DFT results

Formula  Case  Theory  Remark  Lower limit of log10 of the uptake-rate ratio W(110)/SiO2 at 350 °C  Upper limit of log10 of the uptake rate on W(110) over that on SiO2 at 350 °C
bare tungsten(110) versus amorphous SiO2, OH coverage 4.1 nm⁻²  initial uptake of HfCl4 after the inhibitor 2,2,6,6-tetramethyl-3,5-heptanedione (enol) (100 Pa; a full layer wherever it stays), precursor pressure at the surface 10 Pa  transition-state theory on rev-vdW-DF2//r2SCAN+rVV10 (no better than guessing on published processes)  this method missed its lab check on sticking probabilities; first steps on ideal surfaces, not a film's selectivity; one patch of a glass that a learned potential made; the limits are for a further step that takes 1 s or no time; the slab has a lower form; this approach missed its lab check on selectivity; uptake on SiO2 is rough; uptake on W(110) is rough  -8.6  -7.4